{"compound": "Ir5FeY2B2", "space_group": "P4/mbm, no. 127", "method": "r2SCAN", "bulk modulus B0 [GPa]": 221}
{"compound": "Lu3O4HSe", "space_group": "R-3m, no. 166", "method": "optB86b-vdW", "magnetization M [μB per atom]": 0.0}
{"compound": "Os2Mo2N(10-10) surface", "space_group": "P63/mmc, no. 194", "system": "slab: large", "method": "r2SCAN", "N adsorption energy (r2SCAN) [eV]": -1.53, "O adsorption energy (r2SCAN) [eV]": -1.47, "nitrogen adsorption energy minus oxygen adsorption energy with the r2SCAN meta-GGA functional [eV]": -0.07}
{"compound": "Hf2MgSrS6", "space_group": "C2/m, no. 12", "method": "r2SCAN", "cell volume per atom [Å³ per atom]": 25}
{"compound": "Si19C21", "space_group": "C2, no. 5", "method": "r2SCAN", "magnetization M [μB per atom]": 0.0}
{"compound": "Ca3Hf7C7O3", "space_group": "P4/mmm", "method": "r2SCAN", "cell volume per atom [Å³ per atom]": 13}
{"compound": "Al2CoFe", "space_group": "I4/mmm, no. 139", "system": "neutral missing Fe atom (v_Fe)", "method": "r2SCAN", "total magnetic moment change ΔM upon vacancy formation [Bohr magnetons]": 2.22}
{"compound": "MnCs2Se2", "space_group": "P2/m, no. 10", "method": "r²SCAN+rVV10", "mean specific surface energy of the Wulff polyhedron [J/m²]": 0.19, "largest {hkl} Wulff area fraction [%]": 31, "Wulff shape flatness": 1.02}